First-principles data

## NdMg (Pm-3m)
r2SCAN meta-GGA results
bulk modulus: 39 GPa

## YNi3CuAl (P2/m, No. 10)
r2SCAN meta-GGA results
bulk modulus: 141 GPa

## CaBiO3 (R3)
r2SCAN meta-GGA results
bulk modulus: 98 GPa

## 3R-lithium titanium disulfide
r2SCAN meta-GGA results
bulk modulus: 66 GPa

## Sr2ZnRhO6 (I4/m, No. 87)
r2SCAN meta-GGA results
bulk modulus: 147 GPa

## KLiCu2Cl4 (I222)
r²SCAN+rVV10 results
bulk modulus: 18 GPa

## Fe4CoB2P (I4/mcm)
r2SCAN meta-GGA results
bulk modulus: 193 GPa

## VW5Mo6 (Immm, No. 71)
r2SCAN meta-GGA results
bulk modulus: 287 GPa

## Ir5CuAl4 (P4/mmm, No. 123)
r2SCAN meta-GGA results
bulk modulus: 251 GPa

## C20H12N2O4Pb (P-1, No. 2)
r²SCAN+rVV10 results
bulk modulus: 14 GPa

## CaMnNiP2 (I-4m2, No. 119)
r2SCAN meta-GGA results
bulk modulus: 83 GPa

## NbCoPt2 (Pmmn, No. 59)
r2SCAN meta-GGA results
bulk modulus: 243 GPa

## Y2ScAl3 (P4/mmm, No. 123)
r2SCAN meta-GGA results
bulk modulus: 70 GPa

## inverse weberite ZnFeF5·2H2O
r²SCAN+U results
bulk modulus: 63 GPa

## calcium heptafluorotantalate (CaTaF7) (P21/m, No. 11)
r2SCAN meta-GGA results
bulk modulus: 65 GPa

## C2H4NaO6P (P2/c)
r²SCAN+rVV10 results
bulk modulus: 25 GPa